DFT results

formula, symmetry, case, functional, result
La3Mg3Ni2Ga, "P-62m, #189", -, PBEsol, K0 58 GPa
Na6SeS5 (11-20) surface, "P31m, #157", -, r2SCAN+rVV10, surface energy per unit area 0.40 J/m^2
Ag2ZnBe3Al2Te8, "P1, #1", carriers: holes, HSE06, smallest eigenvalue of the HSE06 hole effective mass tensor 0.29 mₑ; HSE06 hole effective mass along the heaviest direction 0.99 mₑ; assured DOS mass md* for holes from HSE06 0.46 mₑ; Nv*K* for holes (HSE06) 1.0; assured p-type complexity factor at the HSE06 level 1.0; smallest HSE06 direct gap between the top two valence bands near the band edge 0.10 eV
Hf2ZrCN2, "Immm, #71", -, r2SCAN, magnetic moment 0.00 Bohr magnetons per atom
BaZn(BO3)F, "P-6, #174", -, r2SCAN, volumetric mass density 4.89 g/cm^3; E_hull (compound itself excluded from the hull) 8 meV per atom; cohesive energy 5.54 eV atom⁻¹
Ni2Pd2Pt, "R-3m, #166", -, r2SCAN, average volume per atom 13.7 A^3/atom
Be4ThN4, "I4_1/amd, #141", -, r2SCAN, average volume per atom 9.6 A^3/atom
BaMgCdTe3, Cmcm, (132) surface, r2SCAN, surface energy per unit area 0.32 J/m^2